Within a mean-field microkinetic model on r2SCAN+rVV10//rev-vdW-DF2 (worse than guessing on published processes), thermal-mode ALD of Al3Ti, step 1 TiI4, step 2 AlH(CH3)2, on the Al-terminated Al3Ti(110) growth surface (doses: 10 Pa for 2 s then 100 Pa for 10 s, with 5 s purges) (remark: this model missed its lab check; saturation is unsure, as dense layers rebuild the surface; the cycles deposit an excess of the co-reactant's metal, off the film's composition, with solid C favoured; the amount may depend on the film's assumed reach; the co-reactant alone keeps depositing its own metal) is found to have a net Al gain per ALD cycle at a substrate temperature of 300 °C of 21000 atoms/nm² and a net Ti gain per ALD cycle at a substrate temperature of 300 °C of 0.75 atoms/nm².
Within a mean-field microkinetic model on RPBE//rev-vdW-DF2 (worse than guessing on published processes), thermal ALD of TiAl on Al-terminated γ-TiAl(110) from TiCpCl3, then AlI3, then H2 (doses: 10 Pa for 2 s then 100 Pa for 10 s then 100 Pa for 10 s, with 5 s purges) (remark: this model missed its lab check; the model has no sink for the precursor's carbon, so any that stays limits growth; saturation is unsure, as dense layers rebuild the surface; etching; that may be false, as this functional puts deposition too far uphill; the amount may depend on the film's assumed reach) is found to have a net Al gain per ALD cycle at a substrate temperature of 300 °C of -7.5 atoms/nm² and a net Ti gain per ALD cycle at a substrate temperature of 300 °C of -7.5 atoms/nm².
Within a mean-field microkinetic model on rev-vdW-DF2 (worse than guessing on published processes), thermal ALD of RhAl on Al/Rh-terminated RhAl(110) from Rh(acac)(CO)2, then Al(N(CH3)2)3, then H2 (doses: 10 Pa for 2 s then 100 Pa for 10 s then 100 Pa for 10 s, with 5 s purges, acac: acetylacetonate) (remark: this model missed its lab check; the model has no sink for the precursor's carbon, so any that stays limits growth; saturation is unsure, as dense layers rebuild the surface; self-limited growth, off the film's composition, with solid Al2O3 favoured) is found to have a net Al gain per ALD cycle at a substrate temperature of 200 °C of 0.059 atoms/nm², a net Rh gain per ALD cycle at a substrate temperature of 200 °C of 5.2 atoms/nm², a net Al gain per ALD cycle at a substrate temperature of 300 °C of 1.9 atoms/nm² and a net Rh gain per ALD cycle at a substrate temperature of 300 °C of 3.2 atoms/nm².
thermal ALD of RuAl on Al-terminated RuAl(100) from Ru(CO)5, then Al(CH3CH(CH2)CH3)3 (doses: 10 Pa for 2 s then 100 Pa for 10 s, with 5 s purges) was studied in a mean-field microkinetic model on optB88-vdW//rev-vdW-DF2 (worse than guessing on published processes) (remark: this model missed its lab check; growth from the precursor alone may be false; the model has no sink for the precursor's carbon, so any that stays limits growth; no growth of RuAl, with solid Al2O3 favoured; that may be false, as this functional puts deposition too far uphill; the co-reactant alone keeps depositing its own metal), where its net Al gain per ALD cycle at a substrate temperature of 300 °C equals 0.020 atoms/nm² and its net Ru gain per ALD cycle at a substrate temperature of 300 °C equals 0.00 atoms/nm².